Simulation summary

formula	system	method	remark	result
Ga₂O₃ in the amorphous phase	Ga atom (bonded to 4 O; 3.62 Å from the defect) at an O vacancy (charge 0; the missing O was bonded to 3 Ga; nearest metals Ga at 1.4 Å, Ga at 1.7 Å, Ga at 2.3 Å, Ga at 3.0 Å and Ga at 3.6 Å)	LAK on r2SCAN geometries	such values missed their lab check; a learned potential made the glass	⁷¹Ga quadrupolar coupling constant C_Q -21.0 MHz
amorphous Ga-Zn mixed oxide with a molar Ga-to-Zn ratio of 2:1	Ga atom (bonded to 4 O; 2.80 Å from the defect) at an O vacancy holding two H (charge 0; as two H on metals; the missing O was bonded to 2 Ga and 1 Zn; nearest metals Ga at 2.0 Å, Zn at 2.0 Å, Ga at 2.3 Å, Ga at 3.2 Å and Ga at 3.2 Å)	LAK on r2SCAN geometries	such values missed their lab check; a learned potential made the glass	⁷¹Ga quadrupolar coupling constant C_Q -19.2 MHz
amorphous In-Ga-Zn oxide (In:Ga:Zn = 1:4:1)	Ga atom (with a share of the trapped electrons; neighbours O at 1.85, 1.90 and 2.00 Å; nearest metal In at 2.61 Å; 2.61 Å from the defect) at interstitial H (charge -1; as a hydroxyl; nearest metals Ga at 2.3 Å, Ga at 2.4 Å, Ga at 2.6 Å, Ga at 2.7 Å and Ga at 2.8 Å)	LAK on r2SCAN geometries	such values missed their lab check; a learned potential made the glass; metals trap two of the electrons, and in HSE06 such forms are almost never as stable as charge +1; includes a lasting rearrangement of the glass	⁷¹Ga quadrupolar coupling constant C_Q 20.4 MHz; EFG asymmetry parameter η 0.75
amorphous Ga-Zn mixed oxide with a molar Ga-to-Zn ratio of 5:1	Ga atom (bonded to 5 O at 1.91 to 2.05 Å), defect-free, quenched sample 3	HSE06 on r2SCAN geometries	such values missed their lab check; a learned potential made the glass	⁷¹Ga quadrupolar coupling constant C_Q 13.6 MHz
amorphous In-Ga oxide (In:Ga = 1:1)	Ga atom (with a share of the trapped electrons; neighbours O at 1.89, 1.91, 2.06 and 2.08 Å; nearest metal In at 2.75 Å; 1.75 Å from the defect) at an O vacancy (charge 0; the missing O was bonded to 1 In and 2 Ga; nearest metals In at 1.5 Å, Ga at 1.8 Å, Ga at 2.5 Å, Ga at 3.0 Å and Ga at 3.6 Å)	HSE06 on r2SCAN geometries	such values missed their lab check; a learned potential made the glass; the sign means little, as η is near 1	⁷¹Ga quadrupolar coupling constant C_Q -21.2 MHz; EFG asymmetry parameter η 0.99
amorphous In-Ga-Zn oxide (In:Ga:Zn = 1:3:6)	Ga atom (bonded to 4 O; 3.47 Å from the defect) at an O vacancy (charge 0; the missing O was bonded to 2 Ga and 2 Zn; nearest metals Ga at 1.5 Å, Zn at 1.6 Å, Zn at 2.3 Å, Ga at 2.7 Å and Ga at 3.5 Å)	HSE06 on r2SCAN geometries	such values missed their lab check; a learned potential made the glass	⁷¹Ga quadrupolar coupling constant C_Q -21.5 MHz
amorphous 2:3:1 indium-gallium-zinc oxide	Ga atom (bonded to 4 O; 3.51 Å from the defect) at an O vacancy holding one H (charge -1; as H on metal; the missing O was bonded to 2 In and 2 Ga; nearest metals Ga at 1.8 Å, In at 2.4 Å, Ga at 2.5 Å, In at 3.1 Å and In at 3.3 Å)	DFT-r2SCAN	such values missed their lab check; a learned potential made the glass; it may ionize in a larger cell; metals trap two of the electrons, and in HSE06 such forms are almost never as stable as charge +1	⁷¹Ga quadrupolar coupling constant C_Q -22.2 MHz; EFG asymmetry parameter η 0.62
amorphous InGaZnO4 (cooled at 3 K/ps)	Ga atom (bonded to 4 O; 3.88 Å from the defect) at an O vacancy with one H 2.3 Å away (charge -1; as H on metal; the missing O was bonded to 2 In and 1 Ga; the metals nearest to the vacant site are Ga at 1.4 Å, In at 1.8 Å, In at 2.2 Å, Ga at 3.3 Å and Zn at 3.5 Å)	DFT-r2SCAN	such values missed their lab check; a learned potential made the glass; metals trap two of the electrons, and in HSE06 such forms are almost never as stable as charge +1	⁷¹Ga quadrupolar coupling constant C_Q -13.6 MHz; EFG asymmetry parameter η 0.72
amorphous In-Ga oxide (In:Ga = 1:5)	Ga atom (bonded to 4 O; 2.33 Å from the defect) at interstitial H (charge +1; as a hydroxyl; nearest metals Ga at 2.3 Å, Ga at 2.5 Å, Ga at 2.6 Å, Ga at 2.7 Å and Ga at 2.9 Å)	HSE06 on r2SCAN geometries	such values missed their lab check; a learned potential made the glass	⁷¹Ga quadrupolar coupling constant C_Q 21.0 MHz
amorphous In-Ga mixed oxide with a molar In-to-Ga ratio of 1:2	Ga atom (bonded to 4 O at 1.80 to 1.87 Å), defect-free, quenched sample 7	HSE06 on r2SCAN geometries	such values missed their lab check; a learned potential made the glass; the sign means little, as η is near 1	⁷¹Ga quadrupolar coupling constant C_Q 12.1 MHz
amorphous Ga-Zn mixed oxide with a molar Ga-to-Zn ratio of 1:1	Ga atom (bonded to 5 O; 3.24 Å from the defect) at an O vacancy (charge 0; the missing O was bonded to 1 Ga and 3 Zn; nearest metals Zn at 1.6 Å, Zn at 1.6 Å, Zn at 1.9 Å, Ga at 2.2 Å and Ga at 3.2 Å)	LAK on r2SCAN geometries	such values missed their lab check; a learned potential made the glass	⁷¹Ga quadrupolar coupling constant C_Q -23.6 MHz
amorphous 1:2:1 indium-gallium-zinc oxide	Ga atom (bonded to 4 O; 2.60 Å from the defect) at an O vacancy with one H 3.3 Å away (charge -1; as H on metal; the missing O was bonded to 2 Ga and 1 Zn; the metals nearest to the vacant site are In at 1.5 Å, Ga at 1.8 Å, Zn at 2.1 Å, In at 3.2 Å and Ga at 3.3 Å)	DFT-r2SCAN	such values missed their lab check; a learned potential made the glass; metals trap two of the electrons, and in HSE06 such forms are almost never as stable as charge +1; the sign means little, as η is near 1	⁷¹Ga quadrupolar coupling constant C_Q 12.7 MHz; EFG asymmetry parameter η 0.94
amorphous Ga-Zn mixed oxide with a molar Ga-to-Zn ratio of 1:2	Ga atom (bonded to 4 O; 3.35 Å from the defect) at an O vacancy holding one H (charge +1; as H on metal; the missing O was bonded to 1 Ga and 3 Zn; nearest metals Ga at 1.8 Å, Zn at 2.0 Å, Zn at 2.3 Å, Zn at 3.1 Å and Ga at 3.4 Å)	DFT-r2SCAN	such values missed their lab check; a learned potential made the glass; includes a lasting rearrangement of the glass	⁷¹Ga quadrupolar coupling constant C_Q 15.9 MHz; EFG asymmetry parameter η 0.27
amorphous In-Ga-Zn oxide (In:Ga:Zn = 2:1:2)	Ga atom (bonded to 5 O at 1.88 to 2.05 Å), defect-free, quenched sample 6	HSE06 on r2SCAN geometries	such values missed their lab check; a learned potential made the glass	⁷¹Ga quadrupolar coupling constant C_Q -13.7 MHz